Calculated properties

- Nb on Mo's site in free-standing monolayer MoS2 (2H) under 2% biaxial tension: HSE06 (remark: such sites, shapes and spins missed their lab check) μ_spin, net, at charge +1 0.0 μ_B, shortest Nb–S bond length, charge state +1 2.45 Å, Bader charge on Nb (q = +1) 1.76 e, μ_spin, net, at charge 0 1 μ_B, shortest Nb–S bond length, charge state 0 2.45 Å, Bader charge on Nb (q = 0) 1.75 e
- oxygen vacancy near the a-Al2O3/a-InGa3Zn2O8 interface, distance to interface 2 = 5.0 Å, in a-InGa3Zn2O8, nearest neighbors 2 × Ga, 2 × Zn: HSE06 (remark: one site in one model) M_tot (spin) for charge state +2 0.00 μ_B, minimum Ga–Ga distance across the vacancy (q = +2) 3.26 Å
- single oxygen vacancy flanked by 2 N that substitute for 2 O, near the interface of amorphous Al2O3 on amorphous InGaZnO4, in the amorphous InGaZnO4, 6.4 Å away from interface 1: HSE06 (remark: one site in one model) M_tot (spin) for charge state +1 1 μ_B, largest atomic Hirshfeld spin population, on N, charge state +1 0.77 μ_B
- Ga_S in free-standing monolayer 2H-WS2: HSE06 (remark: such sites, shapes and spins missed their lab check) μ_spin, net, at charge -1 2 μ_B, shortest Ga–W bond length, charge state -1 3.06 Å, Bader charge on Ga (q = -1) 0.33 e, μ_spin, net, at charge -2 1 μ_B, shortest Ga–W bond length, charge state -2 2.61 Å, Bader charge on Ga (q = -2) 0.18 e